Calculated properties

compound; case; theory; remark; log10 of the forward rate constant in s⁻¹ (200 °C); log10 of the forward rate constant in s⁻¹ (300 °C); log10 of the forward rate constant in s⁻¹ (400 °C)
*Si3H8 decomposition to *SiH3SiH2 + *SiH3 over the Si-terminated (110) facet of Mo3Si already covered by 14.8 F adatoms per nm²; lateral cell area: 1.35 nm²; harmonic transition-state theory on RPBE//rev-vdW-DF2; "the surface itself rearranges; the layer rearranges into a lower form than its reference; it may split as it lands; the layer has a lower arrangement that the search missed; counts from the reactant's rearranged layer; the top may be too high, as its layer is in a higher form than the reactant's; may include a further rebuilding of the surface; the barrier may be too low, as DFT didn't follow the whole path; an earlier saddle may be higher; the reactant is unbound in this method, so this means little"; -36.6; -28.4; -22.6
elementary step SiH2I2* → SiH2I* + I* on the Si termination of NbSi2(10-12) at 9.1 nm⁻² Cl precoverage; lateral cell area: 1.53 nm²; harmonic transition-state theory on optB88-vdW//rev-vdW-DF2; "the same calculation in rev-vdW-DF2 missed its lab check on clean surfaces' barriers; the surface itself rearranges; the layer rearranges into a lower form than its reference; it may split as it lands; the layer has a lower arrangement that the search missed; counts from the reactant's rearranged layer; the top may be too high, as its layer is in a higher form than the reactant's; the search may have missed a lower arrangement of the layer; may include a further rebuilding of the surface"; -17.6; -12.4; -8.8